MACE-MPA-0 (machine-learned potential) predicts that Ta₄W₅ (space group C2/m) has a formation enthalpy of -0.10 eV/atom. DFT (r2SCAN) predicts that TiTaC₂ (space group P6̄m2) has a formation enthalpy of -0.17 eV/atom. DFT (r2SCAN) gives Pb5Se4Te (space group C2/m) (+1.5% uniaxial strain along [001], other dimensions held) (remark: without LO-TO splitting) an ω_max(Γ) of 131 cm⁻¹. SevenNet-l3i5 (machine-learned potential) predicts that Sc₃PS₂ (space group Immm) (remark: without LO-TO splitting) has an ω_max(Γ) of 327 cm⁻¹. PET-MAD-S 1.6 (machine-learned potential) gives AuPt₂Hf (space group I4/mmm) a bulk modulus B_0 of 183 GPa. DFT (PBEsol) predicts that Ga₄Sr₃BaSi₄ (space group P6̄m2) has a speed of sound (shear waves, polycrystal) of 3.068 km/s and a θ_D from the mean sound velocity of 350.0 K. r2SCAN+rVV10 gives FeB-type MnB (space group Pnma) (-2% biaxial strain in the (100) plane) a DOS near E_F (about ±0.2 eV) of 0.225 states/eV per atom, a spin polarization near the Fermi level of -14.12 % and a largest atomic spin magnetic moment of 2.208 μ_B. DFT (LDA) predicts that Zr₂Cu (space group C2/m) (pressurized to 2.5 GPa) has a DOS near E_F (about ±0.2 eV) of 0.995 states/eV per atom.